formula & case & theory & remark & log10 of the reactive sticking probability at 300 °C, assuming no blocking by the layer \\
\hline
the reaction CH3CH2OH* → CH2CH2OH* + H* on Mo(110) precovered with 1.7 C6H6 per nm² & 1.75 nm² cell & harmonic transition-state theory on rev-vdW-DF2 & this method missed its lab check on clean surfaces' barriers; any barrier to entering the layer is left out & -3.0 \\
reaction Ru(cymene)(chd)* → Ru(chd)* + cymene* on Ru(0001) precovered with 5.0 H per nm² & 1.59 nm² cell, chd: 1,3-cyclohexadiene, cymene: p-cymene & harmonic transition-state theory on r2SCAN+rVV10//rev-vdW-DF2 & the same calculation in rev-vdW-DF2 missed its lab check on clean surfaces' barriers; the search may have missed a lower arrangement of the layer; any barrier to entering the layer is left out; DFT didn't follow the whole path; may be too fast, as any rise to the separated fragments isn't counted & 0.0 \\
RhCl(CO)2* → RhCl(CO)* + CO* on CH3-precovered Rh(111) (6.0 CH3/nm²) & slab area 1.01 × 10⁻¹⁴ cm² per cell & harmonic transition-state theory on r2SCAN+rVV10//rev-vdW-DF2 & the same calculation in rev-vdW-DF2 missed its lab check on clean surfaces' barriers; the barrier may be too high, as the path starts above the reactants' lowest state; the layer rearranges into a higher form than its reference, and a lower one may exist; the search may have missed a lower arrangement of the layer; any barrier to entering the layer is left out; the slab's lower magnetic state isn't used; may be too fast, as any rise to the separated fragments isn't counted & 0.0 \\